r2SCAN+rVV10 shifted to the HSE06 gap predicts that Fr₂AgAs [Cmcm, #63] has a theoretical absorption onset energy minus bandgap of 0.49 eV, a photon energy hν at the 10 per micron onset of direct absorption of 2.08 eV, a direct-transition absorption coefficient α(589 nm) of 11 per μm and an ideal solar cell efficiency η (thickness L = 0.5 μm, direct absorption) of 21.3 %.
r2SCAN+rVV10 shifted to the HSE06 gap predicts that C₈H₂ClIN₂S₂Se₂ [Pc, #7] has a theoretical absorption onset energy minus bandgap of 0.35 eV, a photon energy hν at the 10 per micron onset of direct absorption of 2.40 eV, a direct-transition absorption coefficient α(589 nm) of 0.00 per μm and an ideal solar cell efficiency η (thickness L = 0.5 μm, direct absorption) of 12.2 %.
r2SCAN+rVV10 shifted to the HSE06 gap predicts that RbK₂AlAs₂ [Ibam, #72] has a theoretical absorption onset energy minus bandgap of 0.48 eV, a photon energy hν at the 10 per micron onset of direct absorption of 2.22 eV, a direct-transition absorption coefficient α(589 nm) of 7.5 per μm and an ideal solar cell efficiency η (thickness L = 0.5 μm, direct absorption) of 19.2 %.
r2SCAN shifted to the HSE06 gap predicts that YZnAsO [R-3m, #166] has a theoretical absorption onset energy minus bandgap of 1.11 eV, a photon energy hν at the 10 per micron onset of direct absorption of 3.08 eV, a direct-transition absorption coefficient α(589 nm) of 0.20 per μm and an ideal solar cell efficiency η (thickness L = 0.5 μm, direct absorption) of 8.6 %.
r2SCAN shifted to the HSE06 gap predicts that CoPaNpS₄ [P-1, #2] has a theoretical absorption onset energy minus bandgap of 0.23 eV, a photon energy hν at the 10 per micron onset of direct absorption of 1.20 eV, a direct-transition absorption coefficient α(589 nm) of 30 per μm and an ideal solar cell efficiency η (thickness L = 0.5 μm, direct absorption) of 24.7 %.
r2SCAN+rVV10 shifted to the HSE06 gap gives NbSeS [R3m, #160] a theoretical absorption onset energy minus bandgap of 0.10 eV, a photon energy hν at the 10 per micron onset of direct absorption of 0.73 eV, a direct-transition absorption coefficient α(589 nm) of 15 per μm and an ideal solar cell efficiency η (thickness L = 0.5 μm, direct absorption) of 18.8 %.
r2SCAN+rVV10 shifted to the HSE06 gap predicts that Cs₂Pb₂TeSe₂ [C2/m, #12] has a theoretical absorption onset energy minus bandgap of 0.80 eV, a photon energy hν at the 10 per micron onset of direct absorption of 2.09 eV, a direct-transition absorption coefficient α(589 nm) of 12 per μm and an ideal solar cell efficiency η (thickness L = 0.5 μm, direct absorption) of 13.8 %.
r2SCAN shifted to the HSE06 gap predicts that Nd2AlO3N [I4mm] (remark: 4f levels left out) has a theoretical absorption onset energy minus bandgap of 0.10 eV, a photon energy hν at the 10 per micron onset of direct absorption of 4.75 eV, a direct-transition absorption coefficient α(589 nm) of 0.68 per μm and an ideal solar cell efficiency η (thickness L = 0.5 μm, direct absorption) of 17.4 %.
r2SCAN+U shifted to the HSE06 gap gives CaNi₂(P₂O₇)₂ [P1, #1] a theoretical absorption onset energy minus bandgap of 0.01 eV, a photon energy hν at the 10 per micron onset of direct absorption of 1.15 eV, a direct-transition absorption coefficient α(589 nm) of 14 per μm and an ideal solar cell efficiency η (thickness L = 0.5 μm, direct absorption) of 32.9 %.
r2SCAN+rVV10 shifted to the HSE06 gap predicts that KNa2SbSe4 [I-42m] has a theoretical absorption onset energy minus bandgap of 0.53 eV, a photon energy hν at the 10 per micron onset of direct absorption of 3.18 eV, a direct-transition absorption coefficient α(589 nm) of 0.00 per μm and an ideal solar cell efficiency η (thickness L = 0.5 μm, direct absorption) of 5.5 %.
r2SCAN+U shifted to the HSE06 gap gives In₂VF₆ [P2₁/c, #14] a theoretical absorption onset energy minus bandgap of 0.11 eV, a photon energy hν at the 10 per micron onset of direct absorption of 1.08 eV, a direct-transition absorption coefficient α(589 nm) of 0.00 per μm and an ideal solar cell efficiency η (thickness L = 0.5 μm, direct absorption) of 20.6 %.
r2SCAN+rVV10 shifted to the HSE06 gap predicts that LaAgP₂Se₆ [P-31c, #163] has a theoretical absorption onset energy minus bandgap of 0.23 eV, a photon energy hν at the 10 per micron onset of direct absorption of 2.93 eV, a direct-transition absorption coefficient α(589 nm) of 0.00 per μm and an ideal solar cell efficiency η (thickness L = 0.5 μm, direct absorption) of 11.6 %.
r2SCAN+rVV10 shifted to the HSE06 gap predicts that C₃H₄N₆O₄ [Pna2₁, #33] has a theoretical absorption onset energy minus bandgap of 0.19 eV, a photon energy hν at the 10 per micron onset of direct absorption of 2.58 eV, a direct-transition absorption coefficient α(589 nm) of 0.00 per μm and an ideal solar cell efficiency η (thickness L = 0.5 μm, direct absorption) of 9.1 %.
r2SCAN+U+rVV10 shifted to the HSE06 gap predicts that CoNpI₆ [C2/m, #12] has a theoretical absorption onset energy minus bandgap of 0.13 eV, a photon energy hν at the 10 per micron onset of direct absorption of 2.83 eV, a direct-transition absorption coefficient α(589 nm) of 1.7 per μm and an ideal solar cell efficiency η (thickness L = 0.5 μm, direct absorption) of 19.0 %.
r2SCAN+U shifted to the HSE06 gap gives AgMnF₆ [P-1, #2] a theoretical absorption onset energy minus bandgap of 0.18 eV, a photon energy hν at the 10 per micron onset of direct absorption of 4.00 eV, a direct-transition absorption coefficient α(589 nm) of 0.00 per μm and an ideal solar cell efficiency η (thickness L = 0.5 μm, direct absorption) of 8.7 %.
r2SCAN+rVV10 shifted to the HSE06 gap gives Ba₅Ge₂Te₂ [Cmce, #64] a theoretical absorption onset energy minus bandgap of 0.03 eV, a photon energy hν at the 10 per micron onset of direct absorption of 1.37 eV, a direct-transition absorption coefficient α(589 nm) of 20 per μm and an ideal solar cell efficiency η (thickness L = 0.5 μm, direct absorption) of 24.6 %.